| crystal | space group | system | expt. | theory | calculated energy gap [eV] |
|---|---|---|---|---|---|
| Zr2Ti2C3 | R-3m | - | - | vdW-DF-cx | 0.00 |
| AuAsTe4 | C2/m | +1.5% [100] uniaxial strain | - | hybrid DFT (HSE06) | 0.00 |
| Y4Al2O | I4/mmm | on the lattice of Y4In2O | - | hybrid DFT (HSE06) | 0.00 |
| CuAgV2O6 | R3 | - | - | DFT-LDA | 0.82 |
| VIrO4 | Cmmm | same cell size and shape as RuIrO4 | - | PBEsol+DMFT | 0.00 |
| ErPtBi | F-43m | +1% (001) biaxial strain | - | WC | 0.00 |
| In2Al3Sb5 | I-4m2 | P = 1 GPa | - | CAM-B3LYP | 3.81 |
| HgGa2Se2Te2 | C2 | - | - | GW (G0W0 from HSE06) | 1.78 |
| BaCuAs2 | Cmcm | (001) biaxial strain, ε_∥ = -1.5%, ε_⊥ = 0 | - | hybrid DFT (HSE06) | 0.00 |
| Ga2AlAs3 | I-4m2 | (001) biaxial strain, ε_∥ = +2%, ε_⊥ = 0 | - | hybrid DFT (HSE06) | 1.38 |
| Be2CdZn2S5 | R3m | - | - | hybrid DFT (HSE06) | 3.24 |
| wurtzite AlAs | P63mc | - | AlAs (F-43m): band gap 2.17 eV (298 K) | PBEsol+SOC | 1.51 |
| Cs2Sn2PSb | P3m1 | - | - | hybrid DFT (HSE06) | 0.63 |
| epsilon-Ti2N | P4_2/mnm | - | - | hybrid DFT (HSE06) | 0.00 |
| MnOsSi4 | P4/mmm | - | - | DFT-LDA | 0.00 |
| CdHgSSe | R3m | - | - | DFT (PBEsol) | 0.00 |